First-principles data

O on an interstitial site of the asymmetric 48.9° Σ51 grain boundary (1 -4 0)/(-10 -2 7) in bcc Mo, site 2 of 121, sorted from most to least stable with an ML potential, 0.81 solute atoms nm⁻² by PBEsol (remark: not checked against measurements) → binding energy relative to the solute's most stable bulk Mo site, negative when bound -2.70 eV